First-principles data

Task: estimate the MACE-MPA-0 (machine-learned potential) result for Ce2Fe3CoP4 [C222] (remark: doubtful: the cell and its end members may not have kept one structure).
Answer: energy of mixing from CeFe2P2 and CeCo2P2 in the I4/mmm structure 0.190 meV/atom